Ti4CoGa3 in P4/mmm
functional: GGA-PBEsol
remark: without LO-TO splitting
highest Γ-point phonon frequency: 281 cm⁻¹

AlInTe₂ in R3m, no. 160
functional: PET-OMAD-S (machine-learned potential)
remark: without LO-TO splitting
highest Γ-point phonon frequency: 268 cm⁻¹